Crystal  Case  Method  Remark  Result
freestanding (001)-oriented monoclinic Hf0.5Zr0.5O2 (P21/c) thin film with a thickness of 6 cation layers  plane-by-plane Hf/Zr alternation, 1 × (3 O exchanged for 2 N) per surface, cell area 27 Å²  one-shot HSE06 on r2SCAN+rVV10 orbitals and geometries  this method missed its lab check; the k-mesh can miss a band edge  ionisation energy (from the bulk band edge, face with the higher vacuum level) 8.76 eV; ionisation energy (from the bulk band edge, face with the lower vacuum level) 8.68 eV
unsupported (001) nanosheet comprising 6 cationic layers of orthorhombic Pbcn-HfO2  planes indexed using lattice constants 4.9, 5.7, 5.2 Å, after adsorption of 1 H2O on each face of the 28 Å² cell  one-shot HSE06 on r2SCAN+rVV10 orbitals and geometries  this method missed its lab check; sensitive to the arrangement of H; the k-mesh can miss a band edge  ionisation energy (from the bulk band edge, mean of both faces) 7.50 eV
substrate-free ZrO2 film with a thickness of 8 cation layers, cut parallel to the (101) plane of the polar Pca21 crystal  polar direction [001], 1×2 periodicity, adsorbed F⁻ (positive face) and F substituting for lattice O (negative face), each at 1 per 74 Å² cell  one-shot HSE06 on r2SCAN+rVV10 orbitals and geometries  this method missed its lab check; the k-mesh can miss a band edge  ionisation energy (from the bulk band edge, polarization's positive face) 8.14 eV; ionisation energy (from the bulk band edge, polarization's negative face) 8.25 eV